Crystal; Case; Theory; Remark; Result
organosilicate glass (SiCOH) with two methyl groups to three Si (modelled as Si27C18O45H54); reaction Si-O + HF → Si-F + H-O of one molecule with one Si-O bond, at one 1.63 Å bond picked for a low transition state, with the attacked Si bonded to 3 O and 1 C, and the leaving O to 2 Si at an angle of 134° to the bond, with the molecule beside it, before it reacts; r²SCAN+rVV10; the glass is a bond-switching model; "net charge on the attacked Si by Bader partitioning 3.14 e; Bader charge on the leaving O atom -1.64 e; Bader charge q of the F from the incoming molecule -0.80 e; Bader effective charge of the H atom that undergoes transfer 0.75 e"
amorphous SiCN:H dielectric whose H atomic fraction is 39% (represented by Si36N22C28H54); reaction Si-H + NH3 → Si-NH2 + H2 of one molecule with one Si-H bond, at one 1.49 Å bond picked for a low transition state, with the attacked Si bonded to 1 H, 1 N and 2 C, and the leaving H to 1 Si, at the transition state; r²SCAN+rVV10; "the glass is a bond-switching model; the highest of 2 saddles"; "net charge on the attacked Si by Bader partitioning 2.86 e; Bader charge on the leaving H atom -0.66 e; Bader charge q of the N from the incoming molecule -1.42 e; Bader effective charge of the H atom that undergoes transfer 0.48 e"